Within LDA+SOC, β-O (R-3m, No. 166) is found to have a maximum spin magnetic moment on a single atom of 0.800 μB and a largest magnitude of the atomic orbital moment μL of 0.000 μB.
SnPbMg2Se2Te2 (P3m1, No. 156) (biaxially strained by -2% in the (0001) plane) was studied in LDA, where its CBM effective mass equals 0.33 m_0.
WV2MoSe8 (Cm) (-0.8% biaxial strain in the (100) plane) was studied in r²SCAN+D3(BJ), where its density of states within about 0.4 eV of the Fermi energy equals 0.370 states/eV per atom, its E(ε) − E(0) equals 1.743 meV atom⁻¹ and its direction-averaged in-plane stress σip (positive for tension) equals -1.760 GPa.
Within HSE06, Co2FeAl (Fm-3m) is found to have a net spin moment of 1.3 μB per atom. In experiments on Co2FeAl (Fm-3m), the saturation moment per atom is 1.3 μB (Heusler, polycrystal, 4.2 K, SQUID magnetometry).
Within HSE06, ordered Cd0.5Hg0.5O (P4/nmm, No. 129) is found to have a theoretical band gap of 0.0 eV.
CoRu2Cu (P4/mmm) was studied in r2SCAN, where its bulk modulus B equals 202 GPa.
Within r²SCAN+D3(BJ), 1T-NbS2 (P-3m1) (+1% uniaxial strain along [11-20]) is found to have a density of states within about 0.2 eV of the Fermi energy of 0.609 states/eV per atom, a mean Fermi speed of 4.488 10⁵ m/s, an E(ε) − E(0) of 0.819 meV atom⁻¹ and a longitudinal stress in uniaxial tension (+) or compression (−) of 1.468 GPa.
Within PBEsol, antifluorite Mg2Ge (Fm-3m) (+2% biaxial strain in the (111) plane, other dimensions held) is found to have an E(ε) − E(0) of 6.688 meV atom⁻¹ and a direction-averaged in-plane stress σip (positive for tension) of 2.455 GPa.
CaMgV4O10 (Amm2) was studied in r2SCAN, where its lattice parameter along the a axis equals 11.14 angstrom, its lattice parameter b equals 3.694 angstrom, its lattice constant c equals 10.44 angstrom, its theoretical density equals 3.311 g/cm³ and its average nearest-neighbor distance ⟨dNN⟩ equals 1.812 angstrom.
CdI3 (C2) (+0.8% biaxial strain in the (100) plane) was studied in mBEEF, where its absorption edge at α = 10 μm⁻¹ equals 2.585 eV, its R(589 nm) equals 18.76 %, its refractive index at 589 nm equals 2.528, its Im(ñ) at 589 nm equals 0.000, its refractive index at 193 nm equals 2.108 and its Im(ñ) at 193 nm equals 0.559.
Within PBEsol, Co4RhNi (P-6m2, No. 187) is found to have a theoretical density of 9.922 g/cm³, an average nearest-neighbor distance ⟨dNN⟩ of 2.433 angstrom, a lattice parameter along the a axis of 2.527 angstrom, a lattice constant c of 12.02 angstrom and a mean bond length between the Rh site and its 12 nearest neighbours of 2.553 angstrom.
Fe5CoNi (Cm, No. 8) (-4.5% equibiaxial strain in (100), other strain components zero) was studied in GAM, where its net spin moment equals 2.3 μB per atom.